Calculated properties

HSE06 hybrid DFT predicts that Li$_{\mathrm{Al}}$ in wurtzite AlN (charge -1, spin 1/2, about C3v symmetry, nucleus: Al with 4 N at 1.85 to 1.91 Å, 4.92 Å from the atom with the most spin, mean of 3 alike) has a quadrupole coupling eQVzz/h of ²⁷Al of -4.14 MHz, a field-gradient asymmetry η of 0.27, a net spin on the atom (in its Voronoi cell) of 0.002 electrons, a net p spin on the atom (in its PAW sphere) of 0.001 electrons and a net d spin on the atom (in its PAW sphere) of 0.001 electrons.